Computed values

Compound & System & Functional & Remark & Core-level C 1s binding energy (from the vacuum level of the adsorbate-free surface, calibrated to one measured line) [eV] \\
\hline
pristine (001) facet of m-HfO$_{2}$ & C atom (bonded to H, 2 C and Ru, and to Hf of the surface; one of 2 alike) of intact adsorbed RuCp2, areal coverage of 0.95 per square nanometer & r2SCAN ΔSCF on r2SCAN+rVV10 geometries & its lab check passed, but had no case like this; the surface is metastable, as it has a lower form; a bond of the surface opens & 290.73 \\